Calculated properties

Crystal; Space group; System; Method; Remark; Electron affinity (EA) [eV]
Br5 Fr4 Rb1 (010) surface; Immm; 10.9 Å thick; DFT (PBEsol); -; 1.71
In2 S1 Sn1 (110) surface; I-42d; 4.4 Å thick; r2SCAN+D3(BJ)-ATM; -; 3.58
Ge3 O4; -; (010) film, thickness of about 12 Å, with substitution of the outermost O by S; optPBE-vdW; -; 4.11
Ge1 Sc2 Te4 (100) surface; I-4m2; 8.7 Å thick; HSEsol; -; 3.96
Na3Ca2BiO6; Fddd; (001) surface, 5.0 Å film; DFT (LDA); -; 2.28
Al2 As5 B1 Ga2 (11-20) surface; R3m; 3.9 Å thick; DFT (r2SCAN); -; 3.72
YGaI4; C2/m; sheet, 3 layers; hybrid DFT (HSE06); -; 3.68
Hg3ZnS4; -; (010) film, about 8 Å thick (on the ordered crystal's own axes), with Se for the outermost S; DFT (r2SCAN); -; 4.43
ordered InSe0.75S0.25; Pm; sheet, 1 monolayer; r2SCAN+D3(BJ); doubtful; 4.20
Li6S2Se; I4/mmm; (101) surface, 7.9 Å film; DFT (LDA); -; 1.96
Mg3 S2 Se1 (010) surface; Cc; 18.3 Å thick; LAK; -; 2.83
Fr2NiCl6; Fm-3m; (110) surface, 10.9 Å film; DFT (r2SCAN); -; 6.09
Lu2 S2 Te1 (010) surface; Immm; 7.8 Å thick; r2SCAN+D3(BJ)-ATM+SOC; -; 3.36
Hf1 Se3 Sn1; P21/m; sheet, 1 monolayer; TASK; -; 4.34
ordered Mg0.25Cd0.25Hg0.5Te (11-20) surface; R3m; 4.6 Å thick; hybrid DFT (HSE06); -; 3.28
Bi2 Ca1 O4 (010) surface; Fdd2; 6.0 Å thick; DFT (r2SCAN); -; 2.63